DFT results

Formula; Functional; Remark; Result
cubic KZnF3(100) covered by hexagonal Sr(10-11); r2SCAN+rVV10 with HSE06 band edges; this method failed a lab check: a barrier's change between two metals on one substrate; "electron Schottky barrier 0.253 eV; hole Schottky barrier 6.12 eV"
cubic SiGe(110) on a monoclinic Al2O3(100) substrate; r2SCAN+rVV10; -; "ideal work of separation (W_sep) 0.281 J/m2; d_min (film–substrate) 1.70 Å; dipole potential step across the interface 0.787 eV"
Im-3m Fe(110) on R-3m TlBiTe2(0001); r2SCAN+rVV10; -; "d_min (film–substrate) 2.48 Å; dipole potential step across the interface 1.81 eV"
orthorhombic GeS(100)/tetragonal ZrO2(101) heterojunction, coincidence cell 2; r2SCAN+rVV10 with HSE06 band edges; -; "valence band step from ZrO2 to GeS 3.52 eV; conduction band step from ZrO2 to GeS -0.484 eV"
orthorhombic SrIn2O4(100)/monoclinic ScAl3N4(010) [wurtzite (11-20)] heterojunction; r2SCAN+rVV10 with HSE06 band edges; -; "valence band step from ScAl3N4 to SrIn2O4 -0.931 eV; conduction band step from ScAl3N4 to SrIn2O4 -2.48 eV"
trigonal MgAl2C2(10-11) on an orthorhombic LaFeO3(001) substrate, coincidence cell 2; r2SCAN+rVV10; -; "ideal work of separation (W_sep) 1.86 J/m2; d_min (film–substrate) 1.77 Å; dipole potential step across the interface -0.482 eV"
cubic CdS(110)/tetragonal AgLaOS(102) heterojunction; r2SCAN+rVV10 with HSE06 band edges; -; "valence band step from AgLaOS to CdS -0.483 eV; conduction band step from AgLaOS to CdS -0.767 eV"
tetragonal Ga2Te5(101)/orthorhombic Ta3N5(001) heterojunction; r2SCAN+rVV10 with HSE06 band edges; -; "valence band step from Ta3N5 to Ga2Te5 0.938 eV; conduction band step from Ta3N5 to Ga2Te5 0.197 eV"
cubic LiBr(100)/orthorhombic Rb2S3(110) heterojunction; r2SCAN+rVV10 with HSE06 band edges; -; "valence band step from Rb2S3 to LiBr -2.16 eV; conduction band step from Rb2S3 to LiBr 1.58 eV"
orthorhombic Y3Ge5(011) on a cubic Cu(100) substrate; r2SCAN+rVV10; -; "ideal work of separation (W_sep) 2.32 J/m2; d_min (film–substrate) 2.34 Å; contact potential difference Φ(Y3Ge5) − Φ(Cu) -0.154 eV"
bilayer with In2Se3-oct on top of SnS; r2SCAN+rVV10 with HSE06 band edges; "unreliable, as it has next to no gap; this method failed a lab check: barrier for holes"; valence band step from In2Se3-oct to SnS 1.07 eV
bilayer with GaS on top of MoTeSe; HSE06 with r2SCAN's spin-orbit shift; -; "calculated bandgap of MoTeSe 1.59 eV; calculated bandgap of GaS 3.30 eV"